amorphous InGaZnO4 of low density (5.53 g/cm³), O vacancy (charge +1; the missing O was bonded to 3 In and 1 Ga; nearest metals Ga at 1.8 Å, In at 2.3 Å, In at 2.5 Å, In at 2.7 Å and Ga at 3.3 Å) by r²SCAN (remark: not checked against measurements; a learned potential made the glass; this form is never the stable one in HSE06) → rms width of the whole ESR spectrum from In, Ga and H hyperfine coupling 114.6 mT, second-moment width √M_2 of the full In, Ga and H ESR hyperfine envelope omitting the nucleus with the largest share of M_2 13.0 mT, normalized participation ratio of the spin density (~170-atom cell) 0.027